{"formula": "Mg1 N1 Y3", "sg": "#221", "xc": "r2SCAN", "V/N [Å³/atom]": 23.2}
{"formula": "O9 V3 Y1", "sg": "#20", "xc": "r2SCAN", "formation enthalpy [eV/atom]": -2.79}
{"formula": "S2 Se1 Zr1", "sg": "#11", "xc": "HSE06", "calculated band gap [eV]": 1.18}
{"formula": "In16 O40 Pb7 Sn1", "sg": "#42", "xc": "r2SCAN", "ρ [g/cc]": 7.06, "E_compound − E_competing phases [meV atom⁻¹]": 46, "cohesive energy per atom [eV/atom]": 4.22}
{"formula": "Br6 Cu2 Mo1", "sg": "#12", "case": "(021) slab", "xc": "r²SCAN+rVV10", "WF [eV]": 5.90}
{"formula": "Al4 Cu1 Mn3", "sg": "#47", "xc": "r2SCAN", "calculated band gap [eV]": 0.00}
{"formula": "La1 Mn1 Sb3", "sg": "#57", "xc": "r²SCAN+rVV10", "bulk modulus [GPa]": 63}
{"formula": "CdRe2O8", "sg": "P-3m1", "xc": "rev-vdW-DF2", "V/N [Å³/atom]": 17.5}
{"formula": "Al1 Ba24 O60 Sc23", "sg": "#6", "xc": "HSE06", "calculated band-gap energy (incl. SOC) [eV]": 4.10}
{"formula": "Nb5 Si3", "sg": "#140", "xc": "r2SCAN", "modulus of elasticity in shear [GPa]": 135, "Young's modulus (Y) [GPa]": 332, "lab value": "Young's modulus 330 GPa"}
{"formula": "C1 Ho3 O2", "sg": "#15", "case": "(100) slab", "xc": "r2SCAN", "WF [eV]": 3.26}
{"formula": "Li3Ni4SbO8", "sg": "C2/m", "xc": "r²SCAN+rVV10", "maximum atomic magnetic moment μ_max [μ_B]": 1.63, "J_s [T]": 0.32, "lowest energy among non-FM spin configurations, referenced to FM [meV per magnetic atom]": -79}
{"formula": "Al1 C1 O1 Sc1", "sg": "#186", "case": "(10-10) slab", "xc": "r²SCAN+rVV10", "semilocal electron affinity χ = E_vac − E_C [eV]": 2.68, "semi-local DFT ionization potential (IP) [eV]": 4.18}
{"formula": "Bi11 F36 Mn1", "sg": "#5", "xc": "r²SCAN0", "calculated minimum vertical gap between the valence and conduction bands [eV]": 5.24, "ρ [g/cc]": 8.22, "E_compound − E_competing phases [meV atom⁻¹]": 33}
{"formula": "N4 Sc4 Zr1", "sg": "#87", "xc": "r2SCAN", "surface energy of the most stable facet and termination [J/m^2]": 1.38, "Φ (lowest-energy face, lowest-energy termination) [eV]": 2.57}
{"formula": "Bi32 Ca15 Mg1 O64", "sg": "#12", "xc": "HSE06", "calculated band gap [eV]": 2.88}
{"formula": "ZrS", "sg": "P63/mmc", "xc": "r²SCAN+rVV10", "net magnetic moment μ [μB per atom]": 0.00}
{"formula": "Mg1 O3 Pb1", "sg": "#161", "xc": "r2SCAN", "ρ [g/cc]": 7.70, "E_compound − E_competing phases [meV atom⁻¹]": -11, "cohesive energy per atom [eV/atom]": 4.40}
{"formula": "O32 V8 W1 Y7", "sg": "#82", "xc": "r²SCANh", "ρ [g/cc]": 5.24, "E_compound − E_competing phases [meV atom⁻¹]": 83}
{"formula": "Fe3 Mo2 Si1", "sg": "#194", "case": "(20-23) slab", "xc": "r2SCAN", "surface formation energy [J/m^2]": 3.00}
{"formula": "K3B5PO11(OH)2", "sg": "P2/c", "xc": "r2SCAN", "ρ [g/cc]": 2.31, "E_compound − E_competing phases [meV atom⁻¹]": 31, "cohesive energy per atom [eV/atom]": 5.56, "DOS(E_F) [per eV per atom]": 0.04}
{"formula": "As3 Sb1 Te6", "sg": "#8", "xc": "r2SCAN", "ε_∞ (r2SCAN)": 30.91}
{"formula": "B1 C1 Mo2", "sg": "#63", "case": "(010) slab", "xc": "RPBE", "adsorption energy of CO calculated with the RPBE functional [eV]": -1.127}
{"formula": "Ge1 Mn2 Ni2 Si1", "sg": "#26", "xc": "r2SCAN", "V/N [Å³/atom]": 12.6}